| Formula | Symmetry | Functional | Average volume per atom [Å³ per atom] |
|---|---|---|---|
| monoclinic Ca3PtZn | P21/c | r²SCAN | 26.7 |